Calculated properties

| Compound | Symmetry | System | Method | Result |
|---|---|---|---|---|
| Ag5AlS4 | I-4, No. 82 | - | HSE | calculated band gap 1.46 eV |
| ordered CoGe0.5Si0.5 | P21, No. 4 | compare: mixture | GGA-PBEsol | PBEsol equilibrium volume 11.22 Å³/atom; energy of formation ΔE_f (GGA-PBEsol) -0.489 eV per atom |